amorphous Si95Ti5 oxide was studied in r2SCAN+rVV10 (remark: a learned potential made the glass; the cells have voids), where its mean Born charge (O) equals -1.63 e, its mean Born charge (Si) equals 3.25 e and its mean Born charge (Ti) equals 3.60 e.
Si0.62Al0.38Ox glass was studied in r2SCAN+rVV10 (remark: a learned potential made the glass), where its mean Born charge (Al) equals 2.62 e, its mean Born charge (O) equals -1.63 e and its mean Born charge (Si) equals 3.16 e.
amorphous In73W17Al10 oxide was studied in r2SCAN+rVV10 (remark: a learned potential made the glass), where its mean Born charge (Al) equals 2.82 e, its mean Born charge (In) equals 3.37 e, its mean Born charge (O) equals -2.09 e and its mean Born charge (W) equals 5.46 e.
La$_{39.2}$Zr$_{4.4}$O$_{34.4}$N$_{22}$ glass was studied in r2SCAN+rVV10 (remark: a learned potential made the glass), where its mean Born charge (La) equals 3.96 e, its mean Born charge (N) equals -3.44 e, its mean Born charge (O) equals -2.81 e and its mean Born charge (Zr) equals 3.93 e.
Within r2SCAN+rVV10, Bi$_{15.8}$Te$_{20.1}$O$_{64}$ glass (remark: a learned potential made the glass) is found to have a mean Born charge (Bi) of 4.32 e, a mean Born charge (O) of -2.34 e and a mean Born charge (Te) of 4.05 e.
Within r2SCAN+rVV10, Si$_{13.4}$Al$_{11.6}$Hf$_{10.2}$O$_{64.7}$ glass (remark: a learned potential made the glass) is found to have a mean Born charge (Al) of 2.87 e, a mean Born charge (Hf) of 4.47 e, a mean Born charge (O) of -1.92 e and a mean Born charge (Si) of 3.33 e.
Within r2SCAN+rVV10, amorphous Si67Al33 oxynitride with 38% N (remark: a learned potential made the glass) is found to have a mean Born charge (Al) of 2.76 e, a mean Born charge (N) of -2.18 e, a mean Born charge (O) of -1.86 e and a mean Born charge (Si) of 3.20 e.
Within r2SCAN+rVV10, Hf$_{13.8}$Al$_{12.8}$Ti$_{8.9}$O$_{64.5}$ glass (remark: a learned potential made the glass) is found to have a mean Born charge (Al) of 3.08 e, a mean Born charge (Hf) of 5.07 e, a mean Born charge (O) of -2.32 e and a mean Born charge (Ti) of 4.66 e.
Si$_{30.8}$Sr$_{3.8}$O$_{65.4}$ glass was studied in r2SCAN+rVV10 (remark: a learned potential made the glass), where its mean Born charge (O) equals -1.64 e, its mean Born charge (Si) equals 3.19 e and its mean Born charge (Sr) equals 2.36 e.
Ga$_{26.4}$Si$_{11.3}$O$_{62.3}$ glass was studied in r2SCAN+rVV10 (remark: a learned potential made the glass), where its mean Born charge (Ga) equals 2.89 e, its mean Born charge (O) equals -1.82 e and its mean Born charge (Si) equals 3.27 e.
Sn$_{14.2}$In$_{12.8}$Si$_{8.5}$O$_{64.5}$ glass was studied in r2SCAN+rVV10 (remark: a learned potential made the glass), where its mean Born charge (In) equals 3.33 e, its mean Born charge (O) equals -1.98 e, its mean Born charge (Si) equals 3.33 e and its mean Born charge (Sn) equals 3.99 e.
Within r2SCAN+rVV10, amorphous Si28Sr26Al23Zr23 oxynitride with 44% N (remark: a learned potential made the glass) is found to have a mean Born charge (Al) of 2.66 e, a mean Born charge (N) of -2.56 e, a mean Born charge (O) of -2.13 e, a mean Born charge (Si) of 3.08 e, a mean Born charge (Sr) of 2.55 e and a mean Born charge (Zr) of 4.26 e.
SiSe glass (atomic ratio Si:Se = 42:58) was studied in r2SCAN+rVV10 (remark: a learned potential made the glass), where its mean Born charge (Se) equals -1.21 e and its mean Born charge (Si) equals 1.67 e.
Hf$_{18.9}$Al$_{13.9}$Ti$_{2.9}$O$_{64.3}$ glass was studied in r2SCAN+rVV10 (remark: a learned potential made the glass), where its mean Born charge (Al) equals 3.04 e, its mean Born charge (Hf) equals 4.86 e, its mean Born charge (O) equals -2.28 e and its mean Born charge (Ti) equals 4.49 e.
Within r2SCAN+rVV10, Si$_{18.7}$Ge$_{14.7}$O$_{66.7}$ glass (remark: a learned potential made the glass; the cells have voids) is found to have a mean Born charge (Ge) of 3.21 e, a mean Born charge (O) of -1.62 e and a mean Born charge (Si) of 3.28 e.
Zn$_{14}$Ga$_{12.8}$W$_{6.6}$In$_{5.4}$O$_{61.2}$ glass was studied in r2SCAN+rVV10 (remark: a learned potential made the glass), where its mean Born charge (Ga) equals 2.95 e, its mean Born charge (In) equals 3.36 e, its mean Born charge (O) equals -1.98 e, its mean Born charge (W) equals 5.19 e and its mean Born charge (Zn) equals 2.20 e.
Hf$_{16.5}$Nb$_{7.6}$La$_{6.9}$Ba$_{3.4}$O$_{65.6}$ glass was studied in r2SCAN+rVV10 (remark: a learned potential made the glass), where its mean Born charge (Ba) equals 2.90 e, its mean Born charge (Hf) equals 4.90 e, its mean Born charge (La) equals 4.30 e, its mean Born charge (Nb) equals 5.39 e and its mean Born charge (O) equals -2.45 e.
Within r2SCAN+rVV10, amorphous Zn50Ge26Si24 oxide (remark: a learned potential made the glass) is found to have a mean Born charge (Ge) of 3.37 e, a mean Born charge (O) of -1.81 e, a mean Born charge (Si) of 3.24 e and a mean Born charge (Zn) of 2.14 e.
Ge$_{24.5}$Nb$_{5.9}$Bi$_{2.3}$O$_{67.3}$ glass was studied in r2SCAN+rVV10 (remark: a learned potential made the glass; the cells have voids), where its mean Born charge (Bi) equals 3.36 e, its mean Born charge (Ge) equals 3.49 e, its mean Born charge (Nb) equals 5.18 e and its mean Born charge (O) equals -1.84 e.
amorphous Ti54Nb40Hf6 oxide was studied in r2SCAN+rVV10 (remark: a learned potential made the glass), where its mean Born charge (Hf) equals 5.70 e, its mean Born charge (Nb) equals 6.39 e, its mean Born charge (O) equals -2.62 e and its mean Born charge (Ti) equals 5.33 e.
amorphous Hf57Ti23La20 oxide was studied in r2SCAN+rVV10 (remark: a learned potential made the glass), where its mean Born charge (Hf) equals 5.05 e, its mean Born charge (La) equals 4.34 e, its mean Born charge (O) equals -2.53 e and its mean Born charge (Ti) equals 4.70 e.
Si$_{33.5}$B$_{5.9}$O$_{30.3}$N$_{30.3}$ glass was studied in r2SCAN+rVV10 (remark: a learned potential made the glass), where its mean Born charge (B) equals 2.06 e, its mean Born charge (N) equals -2.17 e, its mean Born charge (O) equals -1.83 e and its mean Born charge (Si) equals 3.25 e.
Si$_{22.4}$Y$_{7.8}$P$_{3.7}$O$_{66}$ glass was studied in r2SCAN+rVV10 (remark: a learned potential made the glass), where its mean Born charge (O) equals -1.73 e, its mean Born charge (P) equals 3.55 e, its mean Born charge (Si) equals 3.26 e and its mean Born charge (Y) equals 3.56 e.
Within r2SCAN+rVV10, Hf$_{27.7}$Zr$_{3.4}$La$_{2.7}$O$_{66.2}$ glass (remark: a learned potential made the glass) is found to have a mean Born charge (Hf) of 4.97 e, a mean Born charge (La) of 4.35 e, a mean Born charge (O) of -2.52 e and a mean Born charge (Zr) of 5.09 e.
Within r2SCAN+rVV10, Hf$_{24.6}$Y$_{10.5}$O$_{64.9}$ glass (remark: a learned potential made the glass) is found to have a mean Born charge (Hf) of 4.88 e, a mean Born charge (O) of -2.48 e and a mean Born charge (Y) of 3.89 e.
amorphous Si66B34 oxynitride with 59% N was studied in r2SCAN+rVV10 (remark: a learned potential made the glass), where its mean Born charge (B) equals 2.12 e, its mean Born charge (N) equals -2.13 e, its mean Born charge (O) equals -1.83 e and its mean Born charge (Si) equals 3.23 e.
Within r2SCAN+rVV10, B$_{21.3}$Ca$_8$Si$_{7.2}$Al$_{3.6}$O$_{59.8}$ glass (remark: a learned potential made the glass) is found to have a mean Born charge (Al) of 2.77 e, a mean Born charge (B) of 2.19 e, a mean Born charge (Ca) of 2.37 e, a mean Born charge (O) of -1.65 e and a mean Born charge (Si) of 3.21 e.
Within r2SCAN+rVV10, Ga$_{15}$Sn$_{12.4}$In$_{10.1}$O$_{62.5}$ glass (remark: a learned potential made the glass) is found to have a mean Born charge (Ga) of 3.06 e, a mean Born charge (In) of 3.32 e, a mean Born charge (O) of -2.07 e and a mean Born charge (Sn) of 4.03 e.